Calculations on the transition state of the gas-phase protolysis SiH2(N(CH3)2)(NH2) + NH3 → SiH(N(CH3)2)(NH2)2 + H2 (on the singlet potential energy surface) with ωB97X-D3(BJ) yield a H-H distance (forming bond) of 1.10 Å and a H-H Mayer bond order (forming bond) of 0.45.